Computed values

Calculations on the (101) surface plane of Cr-Re compound Cr4Re (space group I4/m) with r2SCAN meta-GGA yield an E_surf of 3.0 J m⁻².

With r2SCAN+rVV10, we obtain for CuHg2AlSe4 (space group I-4) a bulk modulus of 63 GPa.

Calculations on S2 Sb5 Se5 (space group C2/m) with r2SCAN meta-GGA yield a mass density of 5.24 g/cm³, an energy relative to the most stable decomposition products of 89 meV per atom, a cohesive energy per atom of 2.79 eV per atom and a Fermi-level density of states of 0.17 per eV per atom.

Calculations on AgMg2InSe4 (space group Cm) with r2SCAN meta-GGA yield a calculated Eg of 0.6 eV.

Calculations on the thallium silver vanadium fluoride TlAg11V12F72 (space group C2/m) with r2SCAN meta-GGA yield a mass density of 4.07 g/cm³, an energy relative to the most stable decomposition products of 12 meV per atom and a cohesive energy per atom of 4.16 eV per atom.

Calculations on the (110) surface of Ga2GeI8 (space group C2/m) with r2SCAN+rVV10 yield an E_surf of 0.1 J m⁻².

Calculations on ordered GaTe0.5S2.5 (space group P1) with r2SCAN+rVV10, without spin-orbit coupling, over all directions yield an effective mass of electrons of 0.80 m_0.

Calculations on Sm3TmO6 (space group R-3) with r2SCAN+rVV10 (remark: 4f moments left out) yield a net spin moment of 0.0 μ_B/atom.